Compound  System  Theory  Sheet deformation energy [eV]
single Cd atom on freestanding graphene with an alternating N/O-substituted divacancy of 4 rim atoms  at the transition state for passing through  r²SCAN+rVV10  1.54